First-principles data

compound  case  theory  remark  Cl 2p3/2 binding energy shift relative to Cl bonded to H in gas-phase HCl [eV]
hydroxylated m-HfO2(-111) termination (per nm²: 2.3 terminal OH, 2.3 μ-OH, 2.3 H2O)  Cl atom (bonded to Hf of the surface; accepting 3 H bonds from O) of reacted HCl (split into Cl (on Hf) and H (on O)), coverage 0.76 per nm²  HSE06 ΔSCF on r²SCAN+rVV10 geometries  not checked against measurements; other products may be lower  -4.03